DFT-PBEsol predicts that the (101) twin boundary in monoclinic HfO2 (remark: not checked against measurements) has a work of separation, W_sep of 2.85 J/m2. rev-vdW-DF2 predicts that the CHCCCHCC* fragmentation step giving CCCHCC* + CH* on an Ru(10-11) slab (remark: this method missed its lab check; no saddle, as the path falls straight to the products) has a proposed-path barrier height above the adsorbed initial state of 1.01 eV. ωB97X-D3(BJ) predicts that the abstraction reaction SiH3N(CH3)2 + H → SiH2N(CH3)2 + H2 in the gas phase has an entropy of the doublet transition state relative to the separated reactants at 298 K and 1 bar of -88.3 J/(mol K) and a ΔE_ZPE (doublet TS minus separated reactants) of -3.1 kJ/mol. r²SCAN+rVV10 on rescaled rev-vdW-DF2 geometries predicts that P in place of one Si atom 1.9 Å below the Si-terminated PtSi(011) surface (axes b < a < c) (remark: the same calculation in rev-vdW-DF2 missed its lab check on pure metals) has a reaction energy of P-for-Si substitution by PH3 gas, with 3/2 H2(g) and solid Si as by-products of 0.70 eV and a solute segregation energy (zero at the corresponding site 5.1 Å deep, negative where this site is more stable) of -0.19 eV. HSE06 on r²SCAN+rVV10 geometries gives a bilayer of MoSSe (Se-Mo-S from the bottom) on MoSe2 in AbA CbC stacking (sites lettered from the bottom, anions in capitals, strained to a common lattice) (remark: not checked against measurements) a VBM at Γ relative to the vacuum level above of -6.309 eV, a wavefunction weight on layer 1 from the bottom at the valence band edge E_v of 19 %, a wavefunction weight on layer 2 from the bottom at the valence band edge E_v of 81 %, a CB edge position (K point) vs. top vacuum level of -4.582 eV, a layer-projected weight of the conduction band minimum (CBM) on layer 1 from the bottom of 0.00 % and a layer-projected weight of the conduction band minimum (CBM) on layer 2 from the bottom of 100 %. DFT-r2SCAN predicts that vacancy-assisted Ag migration in tungsten (space group Im-3m) (substitutional on the W site, paired with V_W) (remark: this method missed its lab check on differences between solutes) has an E_a for diffusion, equilibrium c_v of 4.95 eV and an activation energy of diffusion at a fixed vacancy concentration of 1.34 eV. HSE06 on r²SCAN geometries gives an O atom (bonded to 3 In; 3.69 Å from the defect) at an O vacancy (charge +2; the missing O was bonded to 4 In; nearest metals In at 2.4 Å, Ga at 2.4 Å, In at 2.6 Å, In at 2.7 Å and In at 2.7 Å) in amorphous In-Ga-Zn oxide (In:Ga:Zn = 3:1:1) (remark: such values missed their lab check; a learned potential made the glass; the structure isn't a minimum in HSE06) a ¹⁷O quadrupolar coupling constant C_Q of 5.91 MHz. CCSD(T)//ωB97X-D3(BJ) gives the gas-phase ion-pair formation e⁻ + Hf(NH2)2(NMe2) → Hf(NH2)2⁺ + NMe2⁻ + e⁻ (remark: not checked against measurements) a thermodynamic threshold energy at 0 K of 9.70 eV. LAK on r²SCAN geometries gives an In atom (neighbours O at 2.10, 2.15, 2.15, 2.18 and 2.19 Å; nearest metal Zn at 2.92 Å; 4.38 Å from the defect) at an O vacancy (charge +1; the missing O was bonded to 3 In; nearest metals In at 1.8 Å, In at 2.0 Å, In at 2.2 Å, Zn at 3.2 Å and Zn at 3.4 Å) in a-InGaZnO4 at a low density of 4.75 g/cm³ (remark: not checked against measurements; a learned potential made the glass; the isotropic part lacks core polarization; this form is never the stable one in HSE06) a ¹¹⁵In isotropic hyperfine coupling constant of 95.0 MHz, a smallest-magnitude principal value of the ¹¹⁵In hyperfine tensor of 94.0 MHz, a ¹¹⁵In hyperfine interaction along the principal axis of second-strongest coupling of 94.0 MHz and a strongest principal hyperfine coupling to the indium-115 nucleus of 97.0 MHz. DFT-r2SCAN predicts that the Σ17 (223)[1-10] symmetric tilt grain boundary in fcc Al (remark: this method missed its lab check) has a grain boundary energy of 0.526 J/m2 and an area-normalized excess volume of 0.35 Å. r²SCAN+rVV10 predicts that the reaction NH2* → NH* + H* (decomposition of an adsorbed fragment; the group's H moves to a surface N atom that is three or more bonds from its site, and its N atom bonds to a surface Ga atom that is two bonds from its site) at two bonded surface atoms (Ga-NH2 and N-H) on otherwise uncovered (10-10) surface of GaN (periodic surface cell, 1.32 nm²) has a zero-point correction to the activation barrier (from an intermediate) of -0.14 eV and a zero-point vibrational energy (ZPVE) correction to the reaction energy of 0.01 eV. scalar-relativistic LDA gives an isolated system of two neutral silicon atoms (lowest potential curve found, separated-atom asymptote set to zero) (remark: not checked against measurements) an interaction energy ΔE_int at 0.4 Å of 949.7 eV, an interaction energy ΔE_int at 0.45 Å of 734.8 eV, an interaction energy ΔE_int at 0.5 Å of 546.5 eV, an interaction energy ΔE_int at 0.6 Å of 306.3 eV, an interaction energy ΔE_int at 0.7 Å of 181.4 eV and an interaction energy ΔE_int at 0.8 Å of 113.3 eV. binary-encounter-Bethe (BEB) theory on Hartree-Fock orbitals with an ωB97M-V threshold gives gaseous Al(NEtMe)2 (name: bis(ethylmethylamido)aluminium) (remark: not checked against measurements) a total ionisation cross section σ_ion for 8 eV electrons of 0.221 Å², a total ionisation cross section σ_ion for 10 eV electrons of 0.835 Å², a total ionisation cross section σ_ion for 12 eV electrons of 1.75 Å², a total ionisation cross section σ_ion for 15 eV electrons of 3.71 Å², a total ionisation cross section σ_ion for 20 eV electrons of 8.73 Å² and a total ionisation cross section σ_ion for 30 eV electrons of 16.2 Å². r²SCAN+rVV10 predicts that the reaction aniline → NHPh* + H* (by N-H scission, opening one of the surface's Si-Si bonds) on silicon (100)-(2×1) surface in which every dimer carries one NH2 group and one hydrogen atom (NH2 always on the same side of the row) (simulation cell cross-section 1.18 nm²) has a H–Si bond length of the newly formed bond in the product of 1.48 Å and a N–Si bond length of the newly formed bond in the product of 1.75 Å. B2GP-PLYP-D3(BJ)//ωB97X-D3(BJ) predicts that gaseous Ta(NEtMe)3 (name: tris(ethylmethylamido)tantalum) has a relative electronic energy of the triplet (singlet = 0) of 0.30 eV. DFT-HSE06 predicts that Ge on N's site in β-Si3N4 (space group P63/m) (on the N site with 3 Si neighbours at a mean 1.73 Å, net spin 1 μB at charge 0 and 0 μB at charge -1, in a metastable form at charge -1) (remark: one charge is never the lowest (negative U); such energies were too low in their lab check) has a vertical photoluminescence energy for electron capture at charge 0 of 0.87 eV, a vertical defect-to-conduction-band transition energy, initial charge -1 of 2.32 eV, a vertical photoluminescence energy for hole capture at charge -1 of 3.45 eV and a vertical optical transition energy for hole ionization at q = 0 of 4.90 eV.